Calculated properties

| compound | symmetry | case | functional | remark | result |
|---|---|---|---|---|---|
| Sr-Cu-Zn compound SrCuZn3 | Cmcm | - | DFT-r2SCAN | - | shear modulus 18 GPa; Young's modulus 49 GPa |
| magnesium rhodium germanide MgRhGe2 | Cmcm | (130) slab | DFT-r2SCAN | - | work function 4.16 eV |
| SiBrCl2 | P2_1/c | - | DD-RSH-CAM with spin-orbit coupling | - | theoretical excess of the least direct gap over the band gap by DD-RSH-CAM 0.02 eV |
| manganese rhodium germanide MnRh4Ge2 | R-3m | (01-18) slab | DFT-r2SCAN | - | work function 4.59 eV |
| La4AsTe7 | P-4m2 | - | r2SCAN+rVV10 | - | magnetic moment 0.00 μB/atom |
| Cr-Rh compound Cr2Rh3 | I4/mmm | (107) slab | DFT-r2SCAN | - | surface energy 2.18 J/m2 |
| lithium vanadium fluoride Li2VF6 | P4_2/mnm | - | r2SCAN+U | not an altermagnet | spin polarisation of a current along its best direction 0.00 %; largest altermagnetic splitting 0.00 eV; mean altermagnetic splitting 0.000 eV |
| Al2O3 (aluminum(III) oxide) | R-3 | (21-31) slab | DFT-r2SCAN | - | ionization potential 6.23 eV |
| C15 YNi2 | - | - | DFT-r2SCAN | - | density 7.59 g/cm³; energy above competing phases 5 meV/atom; cohesive energy 4.84 eV/atom; states at Fermi level 0.39 per eV per atom |
| Hf-Be compound HfBe5 | P6/mmm | - | DFT-r2SCAN | - | formation energy -0.25 eV/atom |
| cubic lanthanum dihydride | - | - | DFT-r2SCAN | - | magnetic moment 0.00 μB/atom |
| Mn3Nb6O11 | P-3m1 | - | DFT-r2SCAN | - | bulk modulus 196 GPa |